Within r2SCAN on r2SCAN+rVV10 geometries, an I atom (in I3Si; bonded to Si, and to Hf of the surface; one of 2 alike) of reacted SiI4 (split into I3Si (on Hf and O) and I (on Hf)) on clean (-111) face of HfO₂ in the monoclinic phase (at a coverage of 0.76/nm²) (remark: other products may be lower) is found to have a ground-state partial charge on I from Bader analysis of -0.49 e, a final-state Bader charge of I, including the core-hole charge of 0.11 e and a ΔN_Bader of the adsorbate (core-hole state minus ground state, overestimates charge transfer) of 0.17.

An I atom (bonded to Co and Si of the surface) of reacted TiI4 (split into I3Ti (on Co and Si) and I (on Co and Si)) on bare CoSi2(111), ending in a Si-Co-Si trilayer (coverage 0.91 per nm²) was studied in r2SCAN on r2SCAN+rVV10 geometries (remark: other products may be lower), where its ground-state partial charge on I from Bader analysis equals -0.28 e, its final-state Bader charge of I, including the core-hole charge equals 0.07 e and its ΔN_Bader of the adsorbate (core-hole state minus ground state, overestimates charge transfer) equals 0.73.

Within r2SCAN on r2SCAN+rVV10 geometries, an I atom (bonded to Hf, and to 2 Zr of the surface) of intact adsorbed HfI4 on clean (-111) face of ZrO₂ in the monoclinic phase (at a coverage of 0.75/nm²) is found to have a ground-state partial charge on I from Bader analysis of -0.59 e, a final-state Bader charge of I, including the core-hole charge of 0.05 e and a ΔN_Bader of the adsorbate (core-hole state minus ground state, overestimates charge transfer) of 0.22.

An I atom (bonded to B; one of 3 alike) of intact adsorbed BI3 on OH-terminated α-cristobalite SiO₂(101) bearing 4.9 single Si–OH groups per square nanometer (at a coverage of 0.61/nm²) was studied in r2SCAN on r2SCAN+rVV10 geometries, where its ground-state partial charge on I from Bader analysis equals -0.28 e, its final-state Bader charge of I, including the core-hole charge equals 0.19 e, its ΔN_Bader of the adsorbate (core-hole state minus ground state, overestimates charge transfer) equals 0.11 and its spread of initial-state I 3d5/2 binding-energy shifts over like sites (maximum minus minimum) equals 0.27 eV.